First-principles data

amorphous InGaZnO$_4$ quenched at 3 K/ps, Zn atom (bonded to 5 O at 1.97 to 2.13 Å), pristine structure from quench run 4 | r2SCAN meta-GGA (remark: such values missed their lab check; a learned potential made the glass; the sign means little, as η is near 1) | quadrupole coupling C_Q of ⁶⁷Zn: 13.7 MHz | field-gradient asymmetry η: 1